First-principles data

HSE06-D3(BJ)//r2SCAN+rVV10 gives the reaction Hf(NEtMe)4 → Hf(NEtMe)3* + NEtMe* (Hf(NEtMe)4 = tetrakis(ethylmethylamido)hafnium) on amorphous HfO<sub>2</sub> with 6.7 OH/nm² (A = 1.19 nm² per cell) (remark: r2SCAN+rVV10 missed its lab check on barriers; one patch of a glass that a learned potential made) a transition-state energy (relative to the separated reactants) of -0.96 eV.
rev-vdW-DF2//r2SCAN+rVV10 predicts that the reaction O-H* + Co(iPr-amd)2 → O-Co(iPr-amd)* + HiPr-amd (Co(iPr-amd)2 = bis(N,N'-diisopropylacetamidinato)cobalt) at a full inhibitor layer of (dimethylamino)trimethylsilane (bound by SiMe3(NMe2) + H* → SiC3H9* + C2H7N; 2.8 per nm²) on amorphous SiO2 with 4.1 OH per nm² (1.45 nm² cell) (remark: not checked against measurements; one patch of a glass that a learned potential made; the slab has a lower form) has a reaction energy (from the separated reactants to the separated products) of 1.00 eV.
transition-state theory on rev-vdW-DF2//r2SCAN+rVV10 gives the reaction [C2H3O2]* + Hf(MeCp)2Me2 → Me* + [C2H3O2]Hf(MeCp)2Me* (Hf(MeCp)2Me2 = dimethylbis(methylcyclopentadienyl)hafnium) at a full inhibitor layer of acetic acid (bound by AcOH → C2H3O2* + ½ H2; 7.4 per nm²) on bare W(110) slab (1.48 nm² surface unit cell, gas-phase pressure of 10 Pa) (remark: not checked against measurements; from a constrained structure, not a true saddle; its electronic state is in doubt; with estimated vibrations) a log10 of the rate constant of the reaction from the adsorbed state in s⁻¹ (250 °C) of -54.9.
transition-state theory on r2SCAN+rVV10 gives methanesulfonic acid adsorbed on bare Ru(0001) slab (1.01 nm² surface unit cell, gas-phase pressure of 10 Pa) (remark: a lower, reacted state exists) a log10 of the equilibrium fractional coverage by the intact molecule, ignoring reactions (250 °C) of -2.2.
transition-state theory on r2SCAN+rVV10 predicts that the reaction Mo(cht)(CO)3 → C10H7MoO3* + H* (by C-H scission, on the surface's metal atoms; Mo(cht)(CO)3 = tricarbonyl(cycloheptatriene)molybdenum) at a full inhibitor layer of ethanol (bound by EtOH → C2H5O* + ½ H2; 6.7 per nm²), less one molecule per cell, on bare TiN(100) (1.78 nm² cell, gas at 10 Pa) (remark: not checked against measurements; with estimated vibrations) has a log10 of the prefactor of the reaction from the adsorbed state in s⁻¹ (250 °C) of 10.8 and a log10 of the rate constant of the reaction from the adsorbed state in s⁻¹ (250 °C) of -11.3.
optB88-vdW//r2SCAN+rVV10 predicts that bis(cyclopentadienyl)dimethylhafnium adsorbed on a full inhibitor layer of 3-hexyne (bound by hexyne → C6H9* + ½ H2; 2.7 per nm²) on bare Cu(111) slab (A = 1.48 nm² per cell) (remark: not checked against measurements) has a molecular adsorption energy (negative if bound) of -0.74 eV.